## Fe3MnB2 (Fmm2)
DFT (PBEsol) results
bulk modulus: 233 GPa

## VNbZrN3 (P-3m1)
SevenNet-l3i5 (machine-learned potential) results
bulk modulus: 260 GPa

## GaZnLa (P4/nmm)
DFT (PBEsol) results
bulk modulus: 54 GPa

## RuLaRa2O6 (Fm-3m)
DFT (PBEsol) results
remark: not the ground state
bulk modulus: 134 GPa

## TlCs4Br5 (I4)
MACE-MPA-0 (machine-learned potential) results
bulk modulus: 10 GPa

## HfRbCsCl4Br2 (I-4m2)
DFT (PBEsol) results
bulk modulus: 11 GPa

## W6Ti (R-3m)
EAM (force field) results
bulk modulus: 261 GPa

## Mg4SiGeO8 (F-43m)
MACE-MPA-0 (machine-learned potential) results
bulk modulus: 158 GPa

## Cu5Fe4 (I4/mmm)
MACE-MPA-0 (machine-learned potential) results
bulk modulus: 139 GPa

## Ag2GeSSe2 (Cmc21)
PET-OMat-S (machine-learned potential) results
bulk modulus: 44 GPa

## Zr2SSeTe2 (Pm)
rVV10 results
bulk modulus: 31 GPa

## Cu2Ti4SbP5 (Fmm2)
DFT (PBEsol) results
bulk modulus: 140 GPa